{"formula": "Ba2Ta3O8", "sg": "No. 12", "xc": "GGA-PBEsol", "average DOS within approximately ±0.4 eV of the Fermi level [states/eV per atom]": 0.302}